Simulation summary

r2SCAN meta-GGA predicts that an O atom (bonded to 3 In and 1 Ga; 3.41 Å from the defect) at an O vacancy holding two H (charge +2; as one H on metal and a hydroxyl; the missing O was bonded to 1 In, 1 Ga and 1 Zn; nearest metals Zn at 1.9 Å, In at 2.1 Å, Ga at 2.7 Å, Zn at 3.4 Å and Zn at 3.4 Å) in reduced-density amorphous InGaZnO4 (ρ = 5.53 g cm⁻³) (remark: not checked against measurements; a learned potential made the glass; without the cell's charged background, about 0.2 eV higher per unit of positive charge; with the core hole its sign may differ) has an initial-state chemical shift of the O 1s binding energy from its mean in the defect-free film of 0.73 eV and an O 1s binding energy shift in the initial-state approximation, relative to the same atom without the defect of 0.17 eV.